Computed values

According to DFT-HSE06, Cu2NbVO6 in No. 146 (remark: doubtful: the cell and its end members may not have kept one structure) has a ΔH_mix relative to CuVO3 (R-3) and CuNbO3 (R-3) of 9.734 meV/atom.
According to DFT-HSE06, CaRhFeAsP in No. 5 has a computed electronic band gap of 0.00 eV.
According to HISS, SrBi2O6 in No. 193 has a computed electronic band gap of 3.24 eV. When SrBi2O6 (P-31m) is measured, the optical gap is 2.0 eV (diffuse reflectance).
At the DFT-PBEsol level, Nd_{La} in BaLa2O4 in No. 227 (1 in 8) shows an a-axis length of 10.37 Å, a ⟨dNN⟩ (dopant site, 6-fold coordination) of 2.373 Å and a relative change in volume per atom of -0.881 %.
At the AK13 level, V_{O}^× (next to 1 Bi and 3 Pb) in PbBiO2F in No. 11 (30-atom cell) shows a computed ε(lowest unoccupied) − ε(highest occupied) of 1.458 eV.
According to DFT-HSE06, ordered Cs0.5K0.5NaSe in No. 99 has a harmonic average of the effective mass of holes over crystal directions of 1.143 m₀.
At the PBEsol+SOC level, V_{Ti}^× (site 3 of 5) in BaTi5O11 in No. 14 (68-atom cell) shows a total spin moment per cell of 1.999 Bohr magnetons, a largest atomic spin magnetic moment of 0.678 Bohr magnetons and a largest orbital moment magnitude on any atom of 0.004 Bohr magnetons.
According to rVV10, P_{Te} in TaMo3Se7Te in No. 156 (1 in 4) (remark: doubtful: the cells may differ in a second way, such as a distortion that only some of them made, so their differences needn't come from the stated change) has a substitution energy of 0.32 eV.
At the DFT-r2SCAN level, the (11-20) surface of BaMgAgGa in R3m (7.0 Å film) (remark: doubtful: it includes the strain energy of another functional's geometry) shows a surface formation energy of 0.68 J/m2.
At the DFT-r2SCAN level, a neutral Au vacancy (next to 12 Au) in CaAu7 in Fm-3m (32-atom cell) shows an average outward displacement of the defect's nearest neighbors of -0.066 Å and a maximum host-atom displacement Δr_max of 0.066 Å.
At the mTASK level, Fe substituting for Pt in ZrPtS3Te in P3m1 (1 in 4) shows a total spin moment per cell of 4 Bohr magnetons and a largest atomic spin magnetic moment of 3.702 Bohr magnetons.
At the r2SCAN+rVV10+SOC level, a Pd6Al5(001) slab in No. 71 (19.3 Å film) (remark: doubtful: it includes the strain energy of another functional's geometry) shows a surface formation energy of 1.63 J/m2.